DFT results

With BKS (force field), we obtain for β-tridymite SiO2 (P63/mmc) (+1.6% biaxial strain in the (10-10) plane) a strain energy of 6.628 meV per atom and an average in-plane stress (tensile positive) of 3.909 GPa.